Simulation summary

formula; symmetry; theory; result
MgTe; R3m; r²SCAN+rVV10; "electron eff. mass (ab plane) 0.20 mₑ; me* along c 0.19 mₑ"
triclinic Sn2GaCeCl8; P-1; r²SCAN+U; effective mass mn* for electrons 10° away from [1−10] 32 mₑ